clean TiN(100), surface Ti atom (bonded to 5 N; 0.2 Å below the surface's top heavy atom; one of 13 alike) by r2SCAN ΔSCF on r2SCAN+rVV10 geometries (remark: its lab check passed, but had no case like this) => core-level Ti 2p3/2 binding-energy shift (relative to the substrate's own line) 0.07 eV, initial-state part of the Ti 2p3/2 shift (relative to the substrate's own line) 0.11 eV, final-state (screening) part of the Ti 2p3/2 shift (relative to the substrate's own line) -0.04 eV
bare C54-TiSi2(001), surface Ti atom (bonded to 8 Si, and to C of the adsorbate; level with the adsorbate-free surface's top heavy atom; one of 2 alike) beside intact adsorbed C2H4, coverage 0.64 per nm² by PBEsol ΔSCF on r2SCAN+rVV10 geometries (remark: its lab check passed, but had no case like this; the thin slab distorts; the surface is metastable, as it has a lower form) => core-level Ti 2p3/2 binding-energy shift (relative to the substrate's own line) 0.36 eV